Simulation summary

Formula  System  Theory  Remark  Result
atomic Zn adsorbed on Mo(110)  -  detailed balance with unit sticking on rev-vdW-DF2  this method missed its lab check on binding energies  lg(k_des/s⁻¹) at T = 200 °C -1.7; lg(k_des/s⁻¹) at T = 300 °C 1.0; lg(k_des/s⁻¹) at T = 400 °C 2.9
adsorbate-free Si(001)-2×1 with SB steps in the rebonded configuration  reaction Si3H8(g) → SiH(SiH3)2* + H* (dissociative adsorption) at the two atoms of the upper terrace's last dimer (bare Si and bare Si), 4.73 nm² supercell  HSE06-D3(BJ)//r2SCAN+rVV10  r2SCAN+rVV10 missed its lab check on barriers; the steps were kept buckled, though a level form with spins is lower in some methods  surface reaction barrier from the adsorbed reactant, E_act 0.57 eV; TS energy vs. separated reactants -0.57 eV; energy barrier of the reverse step 2.17 eV; overall barrier height, largest energy difference between any state and a later, higher one 0.57 eV